First-principles data

compound & symmetry & case & functional & remark & result \\
\hline
MgHf2Ir & Fm-3m & - & PET-OMAD-S (machine-learned potential) & - & cell volume per atom 18.1 Å³/atom \\
LaYGa₂Al₂ & P3̄m1, trigonal & - & hybrid DFT (HSE06) & doubtful: it includes the strain energy of another functional's geometry & enthalpy of formation -0.68 eV per atom \\
Ruddlesden-Popper Ba₂ZrO₄ & I4/mmm, tetragonal & (001) biaxial strain, ε = -3% & hybrid DFT (HSE06) & without LO-TO splitting & ω_max(Γ) 614 cm-1 \\
Pt₂PdAl & Fmmm, orthorhombic & - & optB88-vdW & - & density of states N(E) averaged over approximately EF ± 0.4 eV 0.579 states/eV per atom \\
V3Al4 & Immm & - & PBEsol+DMFT & - & largest screened d-shell local moment in the paramagnetic phase 0.623 Bohr magnetons; largest instantaneous d-shell magnetic moment 2.036 Bohr magnetons; quasiparticle mass renormalisation 1.476 \\
AlBN₂ & P3m1, trigonal & at 2.5 GPa & DD-r2SCANH & - & theoretical Eg^dir 7.375 eV \\
VCr₂SiC₄ & P3m1, trigonal & - & DFT (PBEsol) & - & bulk modulus 223 GPa \\
TaRuCu₂ & I4/mmm, tetragonal & - & hybrid DFT (HSE06) & - & density of states N(E) averaged over approximately EF ± 0.2 eV 0.331 states/eV per atom; average Fermi velocity 4.975 10⁵ m/s \\
nickel(III) fluoride & Pm3̄m, cubic & - & PBEsol+U & - & net magnetic moment μ 0.25 Bohr magnetons per atom \\
TlGa₂AlAs₄ & I4̄2m, tetragonal & - & DFT (r2SCAN) & - & enthalpy of formation -0.36 eV per atom \\
Fe₇Al₂ & P3̄m1, trigonal & (0001) biaxial strain, ε = +1.2% & DFT (PBEsol) & - & density of states N(E) averaged over approximately EF ± 0.2 eV 0.851 states/eV per atom; spin polarization P close to the Fermi level -17.72 %; maximum spin magnetic moment on a single atom 2.365 Bohr magnetons; strain energy Es 3.616 meV atom⁻¹; average in-plane stress (tensile positive) 4.412 GPa \\
BeHg2Zn2Se5 & I-4m2 & +2.4% uniaxial strain along [100], other dimensions held & DFT (r2SCAN) & - & theoretical VBM–CBM gap 0.73 eV \\